MS0 predicts that V$_{4}$GaGeC$_{2}$ (space group P$\bar{6}$m2) (remark: doubtful: it includes the strain energy of another functional's geometry) has an E$_{form}$ of -0.5 eV/atom.
OFR2 gives SrMg$_{3}$Pd$_{2}$ (space group P6/mmm) an E$_{form}$ of -0.5 eV/atom.
r2SCAN meta-GGA gives Ga$_{2}$Al$_{2}$Te$_{5}$Se (space group P1) an E$_{form}$ of -0.5 eV/atom.
AM05 gives KTl$_{2}$NbSe$_{4}$ (space group I$\bar{4}$2m) an E$_{form}$ of -0.7 eV/atom.
HSE06 hybrid DFT predicts that HfPdAgSi$_{2}$ (space group I$\bar{4}$m2) has an E$_{form}$ of -0.5 eV/atom.
DFT (PBEsol) gives BaZn (space group Pm$\bar{3}$m) an E$_{form}$ of -0.1 eV/atom.
rev-vdW-DF2 predicts that Zr2Ta2Rh (space group I4/mmm) (remark: doubtful: it includes the strain energy of another functional's geometry) has an E$_{form}$ of -0.3 eV/atom.
HSE06 hybrid DFT gives LiIrAs$_{2}$O$_{6}$ (space group R3) (remark: doubtful: it relaxed to a cell whose proportions differ from the given one's by over 8%) an E$_{form}$ of -1.2 eV/atom.